compound	symmetry	case	method	calculated smallest direct gap [eV]
monoclinic ordered WS1.5Te0.5	P2/m, monoclinic	sheet, 2-layer	r2SCAN+D3(BJ)-ATM+SOC	1.351